Simulation summary

We ran our DFT code (PBE, five facets) on L1_2-Ga3Sc (Sc richness = 0.8) and found that its proportion of {100} facets is 14.0 %, its share of the leading facets is 86.0 %, its average work function is 4.07 eV and its average surface stress τ_avg is 2.17 N/m. When TiRu (B2) at Ru richness 0.8 is calculated with our DFT code (PBE, five facets), the proportion of {100} facets is 8.49 %, the share of the leading facets is 48.9 % and the average work function is 4.08 eV. We ran our DFT code (PBE, five facets) on TiN (B1) with the N-richness parameter set to 0.32 and found that its proportion of {100} facets is 100 %, its average work function is 2.87 eV, its spread in work function is 0 meV and its average surface stress τ_avg is 4.32 N/m. When ZrN (B1) with the N-richness parameter set to 0.75 is calculated with our DFT code (PBE, five facets), the proportion of {100} facets is 60.4 %, the average work function is 3.95 eV and the average surface stress τ_avg is -0.246 N/m. When RhMg (B2) with the Mg-richness parameter set to 0.97 is calculated with PBE surface energies in the Wulff construction, the proportion of {100} facets is 100 %. We ran our DFT code (PBE, five facets) on VRu (B2) with the Ru-richness parameter set to 1 and found that its proportion of {100} facets is 48.1 % and its average work function is 4.32 eV. When RuAl (B2) with the Al-richness parameter set to 0.8 is calculated with PBE surface energies in the Wulff construction, the proportion of {100} facets is 91.7 %. We ran VASP (PBEsol) on ScIr (B2) with the Ir-richness parameter set to 0.9 and found that its proportion of {100} facets is 13.1 %, its share of the leading facets is 59.2 % and its average work function is 3.45 eV.